Calculated properties

Compound	Space group	Case	Method	Pairing energy (energy cost of separating the pair) for (Mg_Hf–Ti_Hf)⁰ from Mg_Hf⁰ + Ti_Hf⁰ [eV]	Pairing energy (energy cost of separating the pair) for (Mg_Hf–Ti_Hf)²⁻ from Mg_Hf²⁻ + Ti_Hf⁰ [eV]	Pairing energy (energy cost of separating the pair) for (Mg_Hf–Ti_Hf)³⁻ from Mg_Hf²⁻ + Ti_Hf⁻ [eV]
monoclinic HfO2	#14	titanium-magnesium pair (Ti_Hf–Mg_Hf)	HSE	0.38	0.26	-0.36